Calculated properties

Formula	System	Method	Remark	⁷¹Ga quadrupolar coupling constant C_Q [MHz]	Asymmetry ηQ of the quadrupole coupling tensor
low-density a-InGaZnO₄ model with ρ = 5.53 g·cm⁻³	Ga atom (bonded to 4 O at 1.81 to 1.86 Å), undefected host, quenched structure no. 7	r2SCAN	such values missed their lab check; a learned potential made the glass	12.2	0.82